DFT results

reaction WH2Cp2(g) + 10 HCOOH(g) → W(s) + 20 CO(g) + 16 H2(g); RPBE//rev-vdW-DF2 (remark: this method missed its lab check, putting depositions too far uphill); ΔE_el for the reaction: 19.50 eV; ΔG at 200 °C with each gas at 1 bar: -1.16 eV; ΔG at 300 °C with each gas at 1 bar: -4.63 eV; ΔG at 400 °C with each gas at 1 bar: -8.13 eV
Si₂H₆* decomposition to 2 SiH₃* on the acetylacetonate-covered Ru(0001) surface (1.9 ligands/nm²), 1.59 nm² cell, acac: acetylacetonate; rev-vdW-DF2 (remark: this method missed its lab check on clean surfaces' barriers; the barrier may be too high, as the path starts above the reactants' lowest state; an earlier saddle may be higher); energy of the activated complex relative to the reactant in the gas phase: -3.70 eV
a-Al₂O₃/a-SiO₂ stack, O atom (bonded to 3 Al at 1.78 to 1.94 Å; 3.5 Å from the defect's centre; 3.7 Å into the amorphous Al2O3 from the other interface) at an O vacancy (charge 0; 4.4 Å into the amorphous Al2O3 from the interface) in a stack; PBEsol ΔSCF on HSE06 geometries (remark: atoms' shifts narrowly missed their lab check; one small model of the interface; includes a wider rearrangement of the stack; atoms move off their sites); oxygen 1s binding energy minus its average over the interior of the amorphous Al₂O₃ lacking the defect: 0.20 eV; initial-state O 1s CLS vs. the mean line of the defect-free a-Al₂O₃ interior: 0.30 eV; O 1s binding energy shift arising from final-state effects, relative to the average line inside the amorphous Al₂O₃ in the absence of the defect: -0.10 eV
first transition state in the aqueous cleavage of the Ge-F bond of Ge(OH)3-F by HF2⁻, 3 further explicit waters, etchant at 1 mol/L, associative path; at this point: Ge-F forms and H transfer; ωB97M-V/SMD//B3LYP-D4; Wiberg bond order between the central Ge and the leaving F: 0.58; intrinsic atomic orbital partial charge on the central germanium atom: 1.81 e; IAO charge on the leaving F: -0.60 e; Wiberg index for the partially formed Ge-F bond: 0.10
interstitial H near the interface of ZrO₂/SiO₂ on Si(001), 2.7 Å into the amorphous SiO2 from interface 3, the second interface of SiO2 with ZrO2, bonded to 1 O at charge +1, bonded to 1 Si at charge -1, Fermi level at the VBM of Si, against H2 molecules; r²SCAN (remark: one site in one model; not checked against measurements); formation energy, charge state +1: 0.21 eV
amorphous In-Ga-Zn oxide (In:Ga:Zn = 3:2:1), Ga atom (bonded to 4 O; 2.49 Å from the defect) at an O vacancy holding two H (charge +2; as one H on metal and a hydroxyl; the missing O was bonded to 3 In and 1 Ga; nearest metals In at 2.1 Å, In at 2.2 Å, Ga at 2.4 Å, In at 2.4 Å and Ga at 3.7 Å); HSE06 on r2SCAN geometries (remark: such values missed their lab check; a learned potential made the glass); ⁷¹Ga NMR quadrupolar coupling parameter C_Q: 21.8 MHz
Al₇BN₈ (Cm), silicon interstitial, an ordered alloy, with the pure elements as reservoirs; HSE (remark: a lower state may be missing; the guest may have taken a host atom's site; not converged with the cell's size; not checked against measurements); E_f(q = +4, E_F = E_VBM): -7.13 eV
bare θ-TaN(0001), ending in Ta, N atom (in C2H6N; bonded to 2 C, and to 3 Ta of the surface) of reacted SiMe2(NMe2)2 (split into C4H12NSi (on Ta) and C2H6N (on Ta)), coverage 1.12 per nm²; RPBE ΔSCF on r2SCAN+rVV10 geometries (remark: its lab check passed, but had no case like this; the surface is metastable, as it has a lower form; other products may be lower); N 1s core-level binding energy relative to E_F (calibrated against one experimental peak): 399.45 eV; binding energy offset of the nitrogen 1s photoemission peak from the substrate's own peak: 1.43 eV
SiC (P6₃mc), B_i at a pure-edge threading dislocation with b = 1/3⟨11-20⟩, 4H polytype, Burgers vector 1/3⟨11-20⟩, line along [0001], glide plane (1-100), lowest core structure found, one defect per 10.1 Å of line; HSE06 on r2SCAN geometries (remark: not checked against measurements); (+1/-1) transition level above the bulk valence band maximum for the defect in bulk material: 2.61 eV
AlI3 adsorbed on Al-terminated Al3Ta(110) precovered with 17.9 Ta per nm², 1.4 nm² cell; optB88-vdW//rev-vdW-DF2 (remark: the same calculation in rev-vdW-DF2 missed its lab check on clean surfaces; an adsorbed state may be short-lived; it may split as it lands); binding energy to the surface (negative if bound): -4.26 eV; ΔE_ads relative to the clean surface (positive = weaker adsorption): -1.66 eV
β-Ga₂O₃ (C2/m), magnesium-for-gallium substitution paired with a tin-for-gallium substitution, charge +1, spin 1/2, on the Ga site with 6 O at a mean 2.00 Å and the Ga site with 6 O at a mean 2.00 Å, about C1 symmetry, nucleus: Ga with 4 O at 1.81 to 1.92 Å, 1.92 Å from the atom with the most spin; r2SCAN on HSE06 geometries (remark: the isotropic part lacks core polarization; in a test radical the isotropic part was over 25% off the all-electron value); isotropic hyperfine parameter a(⁶⁹Ga): -74.9 MHz; axial hyperfine coupling constant b of ⁶⁹Ga (with A∥ = a + 2b): 1.83 MHz
an N vacancy with added H near the interface of Si3N4 on the polar faces of GaN, 1.5 Å into the amorphous Si3N4 from interface 1, the Ga face, (0001), of GaN against Si3N4; HISS (remark: one site in one model; the defect moves or rebonds away from this site; the passivant doesn't stay bonded at the defect; not checked against measurements); passivation reaction energy relative to H₂ molecules, with the Fermi level at GaN midgap (negative if exothermic): -0.54 eV
low-cristobalite SiO₂(101) carrying 4.9 single (Q³) SiOH groups per 100 Å², reaction B-O-H* + GaMe3 → B-O-GaMe2* + CH4 (next cycle's ligand exchange; following O-H* + BCl3 → O-BCl2* + HCl and then O-BCl2* + H2O → O-BCl(OH)* + HCl and then O-BCl(OH)* + H2O → O-B(OH)2* + HCl; the grafted B is bonded to one O of the surface), 1.63 nm² cell; r2SCAN+rVV10; final length of the Ga-O bond formed in the reaction: 1.90 angstrom
Ta(NMe2)5 adsorbed on hydroxylated monoclinic HfO2(001), with 7.6 bridging OH per nm², coverage 0.95 per nm², intact; r2SCAN+rVV10; d_min(H_ads-Hf_surf): 2.57 angstrom; largest Δr(Ta–N) upon adsorption: 0.029 angstrom; largest Δr(C–H) upon adsorption: 0.013 angstrom
RuAl (Pm-3m), bromine interstitial, under 1 bar each of HBr and H2, if no compound forms; PBEsol on rescaled r2SCAN geometries (remark: not checked against measurements; the small cell strains the interstitial, raising its energy); log₁₀ c_eq (dissolved Br atoms per host atom, T = 100 °C): -101.9; log₁₀ c_eq (dissolved Br atoms per host atom, T = 400 °C): -58.9; log₁₀ c_eq (dissolved Br atoms per host atom, T = 800 °C): -38.9
the second intermediate in the aqueous cleavage of the Si-O bond of Si(OH)2F-OSiH3 (a cluster model of SiO2) by HF2⁻, 2 further explicit waters, etchant at 1 mol/L, associative path; at this point: adduct; ωB97M-V/SMD//B3LYP-D4; Wiberg bond order between the central Si and the leaving O: 0.35; intrinsic atomic orbital partial charge on the central silicon atom: 1.96 e; IAO charge on the leaving O: -0.88 e